- In3CuCo (P3m1, trigonal): PBEsol lowest zone-centre optic mode frequency (negative when imaginary) 104.4 cm-1
- Au6Cu3Ga2 (P-1): PBEsol lowest zone-centre optic mode frequency (negative when imaginary) 25.49 cm-1
- Zn3Hg2Se3Te2 (Cm, monoclinic): PET-OMAD-S (machine-learned potential) lowest zone-centre optic mode frequency (negative when imaginary) 21.71 cm-1
- Mn2VAs (Fm-3m, cubic): PBEsol lowest zone-centre optic mode frequency (negative when imaginary) 191.1 cm-1